| crystal | space group | case | theory | remark | result |
|---|---|---|---|---|---|
| BiGaS<sub>2</sub> | C2/c, no. 15 | - | DFT (LDA) | - | average volume per atom 22 Å^3/atom |
| Ga<sub>3</sub>Ni<sub>7</sub> | C2/m, no. 12 | - | GAM | doubtful: it includes the strain energy of another functional's geometry | formation energy -0.5 eV/atom |
| zinc aluminate | Cmcm, no. 63 | - | DFT-r2SCAN | - | electron band mass 0.35 m0 |
| sodium lanthanum titanate | P4/mmm, no. 123 | -1% biaxial strain in the (100) plane | DFT-PBEsol | doubtful | electron band mass 0.59 m0 |
| AlRuSc<sub>2</sub>O<sub>6</sub> | R-3, no. 148 | - | MACE-MPA-0 (machine-learned potential) | - | average volume per atom 11 Å^3/atom |
| Na2YBiTe4 | P2/m | - | N12-SX | - | calculated direct band gap 2.167 eV; harmonic mean of the directional hole effective masses 0.349 m0 |
| ReSTe | P-6m2, no. 187 | - | r2SCAN+rVV10 | - | formation energy -0.1 eV/atom |
| RuPrBa<sub>2</sub>O<sub>6</sub> | P4/mmm, no. 123 | +3% uniaxial strain along [100] | PBEsol+DMFT | 4f levels left out | calculated bandgap energy 0.0 eV |